Computed values

crystal	case	functional	remark	lowest segregation energy, referenced to a substitutional site in bulk NiSi (negative values favour segregation) [eV]
Ag_Si substitutional defect at the (110) twin boundary in MnP-type NiSi	one impurity atom per 0.68 nm²	PBEsol	not checked against measurements	-0.52